Simulation summary

Sr2Ag3Ga5 (space group Ibam) was studied in r2SCAN meta-GGA, where its volume expansion upon H insertion equals 1.5 %, its avg. E_bind per interstitial H atom equals -0.11 eV, its hydrogen atoms accommodated per host formula unit equals 1, its energy above competing phases after full H insertion equals 72 meV atom⁻¹ and its hydrogen-induced volume expansion per H atom equals 3.14 Å3.
Mn2Co21B6 (space group Fm-3m) was studied in r2SCAN meta-GGA, where its volume expansion upon H insertion equals 4.0 %, its avg. E_bind per interstitial H atom equals -0.16 eV, its hydrogen atoms accommodated per host formula unit equals 6, its energy above competing phases after full H insertion equals 64 meV atom⁻¹ and its hydrogen-induced volume expansion per H atom equals 1.9 Å3.